Computed values

amorphous In-Zn oxide (In:Zn = 2:1), O atom (of a hydroxyl; neighbours In at 2.19 Å (which has 6 O), In at 2.22 Å (6 O), In at 2.25 Å (6 O); H at 1.012 Å; 1.01 Å from the defect) at interstitial H (charge +1; as a hydroxyl; nearest metals In at 2.6 Å, In at 2.7 Å, In at 2.8 Å, In at 2.9 Å and In at 3.0 Å) by r2SCAN ΔSCF (remark: a learned potential made the glass; without the cell's charged background, about 0.2 eV higher per unit of positive charge) → core-level O 1s binding-energy shift (relative to its element's mean in the defect-free film) 1.22 eV
amorphous GaZnO_x (Ga/Zn = 2/1), O atom (neighbours Ga at 1.85 Å (which has 4 O), Zn at 1.91 Å (5 O), Zn at 1.96 Å (4 O); 2.95 Å from the defect) at interstitial H (charge -1; as H on metal; nearest metals Ga at 1.7 Å, Zn at 1.8 Å, Ga at 2.2 Å, Zn at 3.0 Å and Ga at 3.1 Å) by HSE06 ΔSCF on r2SCAN geometries (remark: not checked against measurements; a learned potential made the glass; usually not the lowest form at this charge; without the cell's charged background, about 0.2 eV higher per unit of positive charge) → core-level O 1s binding-energy shift (relative to its element's mean in the defect-free film) -0.80 eV
o-Hf0.5Zr0.5O2(100)/a-SiO2 heterostructure, O atom (bonded to 2 Hf at 2.08 to 2.17 Å and 1 Zr at 2.12 Å; 2.7 Å from the defect's centre; 1.9 Å into the orthorhombic Hf0.5Zr0.5O2 from the interface) at an O vacancy with added 2 F (charge 0; at the interface) in a stack by PBEsol ΔSCF on HSE06 geometries (remark: atoms' shifts narrowly missed their lab check; one small model of the interface; the alloy is an ordered stand-in) → core-level O 1s binding-energy shift (relative to the mean line inside the orthorhombic Hf0.5Zr0.5O2 without the defect) -0.02 eV, initial-state part of the O 1s shift (relative to the mean line inside the orthorhombic Hf0.5Zr0.5O2 without the defect) -0.08 eV, final-state (screening) part of the O 1s shift (relative to the mean line inside the orthorhombic Hf0.5Zr0.5O2 without the defect) 0.06 eV
a-Al2O3/1L-WSe2 heterostructure, O atom (bonded to 2 Al at 1.71 to 1.75 Å with an angle of 132°; 0.0 Å from the defect's centre; 1.3 Å into the amorphous Al2O3 from the interface) at an O dangling bond (backed by two Al) (charge -1; 1.3 Å into the amorphous Al2O3 from the interface) in a stack by r2SCAN ΔSCF on HSE06+D3(BJ) geometries (remark: atoms' shifts narrowly missed their lab check; one small model of the interface) → core-level O 1s binding-energy shift (relative to the same atom without the defect) -3.68 eV
amorphous InGaO_x (In/Ga = 1/2), O atom (neighbours Ga at 1.83 Å (which has 4 O), Ga at 1.89 Å (4 O), In at 2.16 Å (4 O)), pristine, quenched model 4 by r2SCAN ΔSCF (remark: not checked against measurements; a learned potential made the glass) → core-level O 1s binding-energy shift (relative to its element's mean in the defect-free film) 0.74 eV
a-ZrO2/a-Al2O3 stack, O atom (bonded to 3 Zr at 2.11 to 2.23 Å; 4.4 Å from the defect's centre; 3.6 Å into the amorphous ZrO2 from the other interface) at an O vacancy (charge 0; 4.1 Å into the amorphous ZrO2 from the interface) in a stack by HSE06 ΔSCF (remark: atoms' shifts narrowly missed their lab check; one small model of the interface; includes a wider rearrangement of the stack) → core-level O 1s binding-energy shift (relative to the same atom without the defect) 0.10 eV
clean (111) surface of copper, O atom (in CO; bonded to C) of reacted Fe(CO)5 (split into C4FeO4 (on Cu) and CO (on Cu)), adsorbed at a surface density of 1.14 × 10¹⁴ per cm² by RPBE ΔSCF on r2SCAN+rVV10 geometries (remark: not checked against measurements; other products may be lower) → core-level O 1s binding-energy shift (relative to O bonded to C in gaseous Fe(CO)5, a mean over 5 such atoms, after adding the adsorbate-free surface's work function) -3.88 eV
hydroxylated hexagonal La2O3(0001) surface at a coverage of 10.0 OH nm⁻², surface O atom (bonded to 3 La, and to Si of the adsorbate; 0.1 Å below the adsorbate-free surface's top heavy atom) beside reacted SiH2I2 (split into H2ISi (on O) and I (on La)), adsorbed at a surface density of 0.83 × 10¹⁴ per cm² by PBEsol ΔSCF on r2SCAN+rVV10 geometries (remark: its lab check passed, but had no case like this; one of several forms of this termination; the surface is metastable, as it has a lower form; the substrate's O line converged slowly; other products may be lower; a little less sure, as it converged slowly) → core-level O 1s binding-energy shift (relative to the substrate's own line) 1.67 eV
HfO2 on SiO2/Si(110), O atom (bonded to 2 Si at 1.60 Å with an angle of 153°; 2.3 Å from the defect's centre; 1.9 Å into the amorphous SiO2 from the SiO2/HfO2 interface nearest the channel's lower face) at interstitial H (charge -1; 0.6 Å into the amorphous SiO2 from the SiO2/HfO2 interface nearest the channel's lower face) in a stack by HSE06 ΔSCF (remark: atoms' shifts narrowly missed their lab check; one small model of the interface) → core-level O 1s binding-energy shift (relative to the mean line inside the amorphous SiO2 on the channel's upper face without the defect) -0.62 eV
a-Al2O3/a-In3GaZn2O8 stack, O atom (bonded to 1 Ga at 1.83 Å, 1 Zn at 1.84 Å and 1 In at 2.16 Å; 3.7 Å from the defect's centre; 1.8 Å into the amorphous In3GaZn2O8 from the interface) at an In vacancy with added H (charge 0; 1.7 Å into the amorphous In3GaZn2O8 from the interface) in a stack by HSE06 ΔSCF (remark: atoms' shifts narrowly missed their lab check; one small model of the interface) → core-level O 1s binding-energy shift (relative to the same atom without the defect) -0.17 eV
amorphous Al2O3 with a surface fluorine density of 7.2 nm⁻², O atom (bonded to C and Al, and to Al of the surface) of intact adsorbed AlMe2(OiPr), adsorbed at a surface density of 0.90 × 10¹⁴ per cm² by PBEsol ΔSCF on r2SCAN+rVV10 geometries (remark: not checked against measurements; one small patch, and a learned potential made the glass; the surface is metastable, as it has a lower form; a bond of the surface opens) → core-level O 1s binding-energy shift (relative to O bonded to C and Al in gaseous AlMe2(OiPr)) 1.53 eV
a-In–Ga–Zn–O with cation ratio In:Ga:Zn = 1:2:1, O atom (of those within 4 Å) whose 1s level changes most at an O vacancy (charge +2) by r2SCAN ΔSCF (remark: not checked against measurements; a learned potential made the glass; without the cell's charged background, about 0.2 eV higher per unit of positive charge; some sites aren't minima in HSE06; some sites include a lasting rearrangement of the glass) → core-level O 1s binding-energy shift (relative to its element's mean in the defect-free film, mean over 34 sites) 0.47 eV, core-level O 1s binding-energy shift (relative to its element's mean in the defect-free film, lowest of 34 sites) -0.48 eV, core-level O 1s binding-energy shift (relative to its element's mean in the defect-free film, highest of 34 sites) 1.44 eV, core-level O 1s binding-energy shift (relative to its element's mean in the defect-free film, mean over the 6 sites where it's bonded to 2 Ga and 1 Zn) 0.57 eV, core-level O 1s binding-energy shift (relative to its element's mean in the defect-free film, mean over the 3 sites where it's bonded to 2 Ga and 2 Zn) 0.74 eV, core-level O 1s binding-energy shift (relative to its element's mean in the defect-free film, mean over the 3 sites where it's bonded to 3 Ga) 0.83 eV